DFT results

AlAs2GaIn4Sb4 (Cm) | PBEsol | formation enthalpy: -0.1 eV per atom
Hf2ZrS6 (C2/m) | PET-OMAD-S+D3(BJ) (machine-learned potential) | G_VRH: 32.84 GPa | modulus of elasticity (Hill average): 80.65 GPa